Computed values

RhP3 (Im-3), holes by HSE06 + SOC → S (900 K, doping 1e+18 cm⁻³) 5 μV/K, S (900 K, doping 1e+19 cm⁻³) 12 μV/K, S (900 K, doping 1e+20 cm⁻³) 53 μV/K
BaSr2MgSi2O8 (P-3m1), electrons by HSE06 + SOC → S (900 K, doping 1e+18 cm⁻³) -525 μV/K, S (900 K, doping 1e+19 cm⁻³) -329 μV/K, S (900 K, doping 1e+20 cm⁻³) -151 μV/K
Bi(SO4)F (C2/m), conduction electrons by r2SCAN + SOC → S (900 K, doping 1e+18 cm⁻³) -729 μV/K, S (900 K, doping 1e+19 cm⁻³) -530 μV/K, S (900 K, doping 1e+20 cm⁻³) -334 μV/K, S (900 K, doping 1e+21 cm⁻³) -156 μV/K
Ag3SiP7 (P21/m), conduction electrons by HSE06 + SOC → S (900 K, doping 1e+18 cm⁻³) -554 μV/K, S (900 K, doping 1e+19 cm⁻³) -435 μV/K, S (900 K, doping 1e+20 cm⁻³) -246 μV/K, S (900 K, doping 1e+21 cm⁻³) -90 μV/K
K2Se2O7 (C2/c), hole transport by r2SCAN + SOC (remark: The holes are so heavy that they may hop rather than move in bands, which the calculation assumes) → S (900 K, doping 1e+18 cm⁻³) 865 μV/K, S (900 K, doping 1e+19 cm⁻³) 667 μV/K, S (900 K, doping 1e+20 cm⁻³) 468 μV/K, S (900 K, doping 1e+21 cm⁻³) 269 μV/K
Sr3Zr2O7 (I4/mmm), conduction electrons by HSE06 + SOC → S (900 K, doping 1e+18 cm⁻³) -601 μV/K, S (900 K, doping 1e+19 cm⁻³) -404 μV/K, S (900 K, doping 1e+20 cm⁻³) -212 μV/K, S (900 K, doping 1e+21 cm⁻³) -66 μV/K
Na2ZnAlF7 weberite, conduction electrons by HSE06 + SOC → S (900 K, doping 1e+18 cm⁻³) -559 μV/K, S (900 K, doping 1e+19 cm⁻³) -362 μV/K, S (900 K, doping 1e+20 cm⁻³) -176 μV/K
La2Ag2Ti3O10 (I4/mmm), holes by HSE06 + SOC → S (900 K, doping 1e+18 cm⁻³) 892 μV/K, S (900 K, doping 1e+19 cm⁻³) 693 μV/K, S (900 K, doping 1e+20 cm⁻³) 495 μV/K, S (900 K, doping 1e+21 cm⁻³) 294 μV/K